First-principles data

According to DFT (LDA), GeSi2N4 (Pm) (remark: doubtful: it includes the strain energy of another functional's geometry) has a formation energy of -1.02 eV per atom. At the PBE+D3(BJ) level, Sn4Pt4S8Te3Se5 (Cm) shows a formation energy of -0.35 eV per atom. According to optB86b-vdW, CaCu5-type LaCu5 (P6/mmm) has a formation energy of -0.15 eV per atom. In the lab, it shows a formation enthalpy of -75.7 kJ/mol (298 K). According to DFT-PBE, a two-dimensional crystal of ordered Bi2Te2.5S0.5 has a formation energy of -0.23 eV per atom. According to SCAN, LiSr3IrO6 (R-3c) (remark: doubtful: it includes the strain energy of another functional's geometry) has a formation energy of -2.37 eV per atom. At the MACE-MPA-0 (machine-learned potential) level, HfSnSe4 (Pc) (remark: doubtful: it relaxed to a cell whose proportions differ from the given one's by over 8%) shows a formation energy of -0.69 eV per atom. According to r2SCAN+D3(BJ), a two-dimensional crystal of SnGeS2Se2 (P2/m) (1 layer) (remark: doubtful: it includes the strain energy of another functional's geometry) has a formation energy of -0.29 eV per atom. According to PET-OMat-S+D3(BJ) (machine-learned potential), a sheet of beta-InSe (P63/mmc) (1 layer) has a formation energy of -0.42 eV per atom.